DFT results

* the transition state of the gas-phase addition MoO2Cl2 + HCl → MoO(OH)Cl3, singlet path: ωB97X-D3(BJ) r(H–Cl) for the bond being broken 1.63 angstrom, order of the breaking hydrogen-chlorine bond from Mayer analysis 0.42, Mo-Cl distance (forming bond) 2.73 angstrom, Mo–Cl Mayer bond order (forming bond) 0.54, H-O distance (forming bond) 1.16 angstrom, H–O Mayer bond order (forming bond) 0.50
* amorphous In-Ga-Zn oxide (In:Ga:Zn = 3:1:1), In atom (neighbours O at 2.10, 2.11, 2.21, 2.23 and 2.36 Å; nearest metal Ga at 3.10 Å; 1.71 Å from the defect) at an O vacancy (charge +1; the missing O was bonded to 2 In and 1 Ga; nearest metals In at 1.7 Å, Ga at 2.0 Å, In at 2.3 Å, In at 3.0 Å and In at 3.4 Å): HSE06 on r²SCAN geometries (remark: a learned potential made the glass; it may ionize in a larger cell; this form is never the stable one in HSE06) s-projected atomic spin population (PAW sphere) 0.063 electrons, p spin population ρ_p inside the atom's PAW sphere 0.041 electrons, atomic d spin population ρ_d within the PAW radius 0.006 electrons
* wurtzite AlN with Ga on 83.3% of the cation sites, stress-free, one quasi-random Ga40Al8N48 cell, uniform polarization reversal through the layered hexagonal structure: DFT (r2SCAN) spontaneous polarisation along c, taken as half the switched charge 134.2 μC/cm²
* La–Ga co-doped polar o-phase Hf0.5Zr0.5O2 (Pca2_1) with La on 6.25% and Ga on 6.25% of cation sites, compensated by vacancies on 3.12% of O sites, unstressed, a single quasi-random Hf14Zr14La2Ga2O62 supercell, uniform P reversal in which polar and spacer layers trade places: DFT (PBEsol) (remark: the same calculation in r2SCAN+rVV10 missed its lab check; real films switch at far lower fields) intrinsic coercive field from max. dE/dP along the path, forward switching 8.9 MV/cm, ideal coercive field from the steepest point of the switching energy profile, backward 5.5 MV/cm
* amorphous oxide with a metal composition of In:Ga:Zn = 2:3:1, O vacancy (charge +1; the missing O was bonded to 1 In, 2 Ga and 1 Zn; nearest metals Ga at 1.8 Å, Ga at 2.3 Å, In at 2.3 Å, Zn at 2.8 Å and Ga at 3.4 Å): DFT (r2SCAN) (remark: not checked against measurements; a learned potential made the glass; this form is never the stable one in HSE06) second-moment width √M_2 of the full In, Ga and H ESR hyperfine envelope 94.9 mT, standard deviation σ of the entire In, Ga and H hyperfine pattern in ESR after removing the nucleus with the largest contribution 63.7 mT, spin participation ratio (as a fraction of a cell of about 170 atoms) 0.043
* amorphous Ga-Zn mixed oxide with a molar Ga-to-Zn ratio of 1:5, O atom (neighbours Ga at 1.91 Å (which has 3 O), Zn at 2.02 Å (4 O), Zn at 2.03 Å (4 O), Zn at 2.05 Å (4 O); 3.2 Å from the defect) at an O vacancy (charge +1; the missing O was bonded to 2 Ga and 1 Zn; nearest metals Ga at 1.6 Å, Zn at 1.8 Å, Ga at 2.1 Å, Zn at 3.4 Å and Zn at 3.4 Å): HSE06 on r²SCAN geometries (remark: a learned potential made the glass; this form is never the stable one in HSE06) s-projected atomic spin population (PAW sphere) 0.005 electrons, p spin population ρ_p inside the atom's PAW sphere 0.059 electrons
* a 2-atom Ni cluster on Mo(110), lowest form found, unreacted with the surface: r²SCAN+rVV10 (remark: this method missed its lab check) binding energy per atom relative to isolated adatoms (positive = bound) 0.14 eV, energy to remove one atom from the cluster as an isolated adatom 0.28 eV, E/atom above the bulk metal 0.22 eV, cohesive energy per atom of the adsorbed cluster, including its bonding to the surface, vs. free atoms (positive = bound) 4.62 eV
* amorphous In-Ga-Zn oxide (In:Ga:Zn = 2:2:1), In atom (bonded to 6 O at 2.09 to 2.33 Å), defect-free, quenched sample 3: HSE06 on r²SCAN geometries (remark: such values missed their lab check, which had only other elements; a learned potential made the glass) nuclear quadrupole interaction constant C_Q(¹¹⁵In) -158 MHz
* adsorbate-free Si(001)-(2×1) strained biaxially by +3.0% in the surface plane, reaction Sn (second layer) + Si (top layer) → Sn (top layer) + Si (second layer) (direct exchange between the top two layers; the two bonded atoms swap places directly, with no adatom or vacancy to help), 2.51 nm² slab cell: RPBE//r²SCAN+rVV10 (remark: not checked against measurements) activation barrier 1.15 eV, reverse reaction barrier 1.62 eV
* CaPdCd (Pnma), r2SCAN structure, axes b < a < c: r²SCAN + spin-orbit coupling ballistic conductance per unit area across the (001) plane 0.468 ×10¹⁵ S/m², ballistic conductance per unit area across the (100) plane 0.435 ×10¹⁵ S/m², ballistic conductance per unit area across the (010) plane 0.462 ×10¹⁵ S/m², ballistic conductance per unit area across the (110) plane 0.496 ×10¹⁵ S/m², ballistic conductance per unit area across the (101) plane 0.445 ×10¹⁵ S/m², ballistic conductance per unit area across the (011) plane 0.485 ×10¹⁵ S/m²
* Nb5Ni4P4 (I4/m), at the r2SCAN equilibrium geometry: PBEsol + Boltzmann transport with a constant relaxation time (remark: the same calculation in r2SCAN missed its lab check on Hall coefficients for a constant mean free path; a component's sign depends on the scattering that is assumed) initial slope dρ_H/dB of the ordinary Hall resistivity for B ∥ a at 295 K (negative if electron-like) -0.268 ×10⁻¹⁰ m³/C, ordinary part of the weak-field Hall coefficient at 295 K for H//c (R_H < 0 if electron-like) -1.18 ×10⁻¹⁰ m³/C, ordinary Hall effect (OHE) coefficient averaged over orientations at 295 K (weak field, negative for electrons) -0.571 ×10⁻¹⁰ m³/C
* amorphous HfO2 with an unpassivated surface, ligand transfer O* + NbF5 → O-NbF4* + F*, which hands F to a top Hf atom (originally bonded to 5 O), lateral cell area of 1.19 nm²: transition-state theory on HSE06-D3(BJ)//r²SCAN+rVV10 (remark: not checked against measurements; a higher saddle may lie on the way; a ligand has nearly transferred in the adsorbed state; one patch of a glass that a learned potential made) log10(k/s⁻¹) from the adsorbed state at 150 °C 8.8, log10(k/s⁻¹) from the adsorbed state at 250 °C 9.6, log10(k/s⁻¹) from the adsorbed state at 350 °C 10.1
* Al2Ti (Cmmm), Al content 0.2 at.% above stoichiometry, b axis longer than a: PBEsol + transition-state theory with r²SCAN vibrations (remark: the same calculation in r2SCAN missed its lab check on diffusion in compounds; a lower path may exist) E_a of the net-transport (non-tracer) diffusivity of Al along a at 300 °C 3.17 eV, log10 of the mass-transport (non-tracer) diffusion coefficient of Al along the a axis in cm²/s at 100 °C -43.0, log10 of the mass-transport (non-tracer) diffusion coefficient of Al along the a axis in cm²/s at 300 °C -28.4, log10 of the mass-transport (non-tracer) diffusion coefficient of Al along the a axis in cm²/s at 400 °C -24.2
* perovskite SrTiO3 with 1 Al and 1 Nb both substituting for Ti per 8 formula units, unstressed, most stable arrangement identified, Pm space group, pseudo-cubic notation with a ≤ b ≤ c: DFT-LDA (remark: the same calculation in r2SCAN+rVV10 missed its lab check; the cell is polar, so this may be a frozen ferroelectric's response; omits the quantum motion that keeps real SrTiO3 non-polar) frequency of the a-polarised soft phonon 80 1/cm, polar soft-mode frequency ω_SM along b 80 1/cm, frequency of the c-polarised soft phonon 102 1/cm, relative contribution of the soft mode to the lattice dielectric constant along a 0.40, Δε_soft/ε_ion along b 0.42, proportion of the ionic dielectric response along c arising from the soft phonon 0.66
* oxygen interstitial (O_i) in a-In-Ga-Zn-O with In:Ga:Zn = 1:1:4, site that forms a peroxide in charge state 0, with one O bonded to Zn at 2.00 Å and In at 2.23 Å and the other to Zn at 1.97 and 1.98 Å: HSE06 (relaxed in HSE06) (remark: a learned potential made the glass; not checked against measurements, and a related check on crystals missed; one site in one model; includes a lasting rearrangement of the glass) (2-/0) defect level above the top of the valence band 1.41 eV
* Si, H interstitial defect (H_i), charge 0, spin 1/2, about D3d symmetry, nucleus: Si with 1 H at 1.62 Å and 3 Si at 2.32 Å, with the most spin, mean of 2 alike: DD-PBE0 on HSE06 geometries (remark: this charge is never the stable one; probably depends on the cell's size; the isotropic part lacks core polarization) A_iso(²⁹Si) -78.6 MHz, ²⁹Si dipolar hyperfine coupling T (A∥ = a_iso + 2T) -20.2 MHz
* near-interface O vacancy with incorporated NH in model 2 of the a-SiO2/a-InGaZnO4 stack, 0.5 Å deep in a-InGaZnO4, measured from interface 1: HISS (remark: one site in one model; the glass itself may hold the carrier; the passivant doesn't stay bonded at the defect; includes a wider rearrangement of the stack; an unsure charge correction; the same calculation in HSE06 missed its lab check) (+4/+3) charge transition level above the a-InGaZnO4 VBM 0.21 eV
* one Cu atom on free-standing monolayer h-BN with a six-atom hole (one ring) whose 6 rim atoms each carry one H: r²SCAN+rVV10 (remark: this method missed its lab check) −ΔE_ads at the most stable site, relative to the free atom 0.65 eV, saddle-point energy for passing through, measured from the free-atom limit -0.05 eV, most favorable site energy measured from bulk copper 3.48 eV, transition-state energy for passing through the sheet, relative to bulk Cu 4.09 eV, relative energy of the deepest site (zero: adatom on pristine sheet) -0.07 eV, energy of the penetration transition state referenced to the adatom on the pristine sheet 0.53 eV
* rutile GeO2, substitutional Ga impurity at the Ge site (Ga_Ge), ground-state structure at each charge state q: HSEsol (remark: the supercell may bias an open shell's anisotropy; not checked against measurements) algebraically smallest eigenvalue of P_ij, the elastic dipole tensor, in the 0 charge state (positive if the crystal expands) 4.5 eV, intermediate eigenvalue of the elastic dipole tensor in charge state 0 (positive for lattice expansion) 6.9 eV, largest principal value of the elastic dipole tensor in charge state 0 (positive for lattice expansion) 7.5 eV
* Cu3Al (Pmmn), Al content 0.2 at.% above stoichiometry, b axis longer than a: RPBE + transition-state theory with r²SCAN vibrations (remark: the same calculation in r2SCAN missed its lab check on diffusion in compounds; leaves out a mechanism that could be faster; a lower path may exist) local Arrhenius slope −k_B ∂ln D/∂(1/T) at 300 °C for net-transport, non-tracer D of whole formula units along c 1.57 eV, base-10 logarithm of the formula-unit diffusion coefficient for net, non-tracer transport parallel to c, in cm²/s, at 100 °C -24.1, base-10 logarithm of the formula-unit diffusion coefficient for net, non-tracer transport parallel to c, in cm²/s, at 300 °C -17.0, base-10 logarithm of the formula-unit diffusion coefficient for net, non-tracer transport parallel to c, in cm²/s, at 400 °C -14.9
* Ti substituting for Ga at the 180° domain wall on (10-10) in wurtzite GaN, zigzag-type IDB*, defect charge state +1, defect coverage of one per 99 Å² of wall, planar wall displacement: r²SCAN on r²SCAN+rVV10 geometries (remark: not checked against measurements; uncorrected for its images' field, which can attract the wall) E_a for the wall step through the defect, easier direction 3.032 eV, migration barrier for the domain-wall step through the defect, harder direction 3.077 eV, overall activation energy for the domain wall to cross the defect, easier direction 3.555 eV, overall migration barrier of the domain wall past the defect in the harder direction 3.574 eV
* InN (P63mc), inversion domain boundary of Holt's type on (10-10), rigidly shifted along the boundary plane from the ideal structure, periodicity 31 Å: DFT (r2SCAN) (remark: not checked against measurements; a shift away from the gap comes only from the repetition; the bands overlap) theoretical decrease in band gap 0.131 eV, valence band maximum relative to that of the perfect crystal 0.741 eV, conduction band offset relative to the perfect crystal (positive upward) 0.610 eV
* wurtzite GaN (P63mc), interstitial Ca, in the lowest form on its migration path: DFT (r2SCAN) (remark: not checked against measurements) P_min (q = +2, E_F at VBM), lowest principal value of the elastic dipole tensor P_ij (P > 0 for expansion) 17.5 eV, elastic dipole tensor, middle principal component, q = +2, E_F at VBM, positive if the defect expands the lattice 28.6 eV, P_max(q = +2, E_F = E_VBM), largest eigenvalue of the elastic dipole tensor (positive = expansion) 28.6 eV
* gaseous VBr2⁻, quintet, anion of: vanadium dibromide: ωB97X-D3(BJ) r(V-Br) (center to ligand) 2.488 angstrom, angle Br-V-Br 180 degrees